First-principles data

CsK3In6 (I4mm) | LDA+SOC (remark: doubtful: the cell and its end members may not have kept one structure) | Cs2In3–K2In3 mixing energy (I4/mmm endmembers as reference): 8.122 meV/atom